Calculated properties

We ran rev-vdW-DF2 on orthorhombic CaAg3Ga2 (Cmmm) and found that its E_form is -0.24 eV per atom.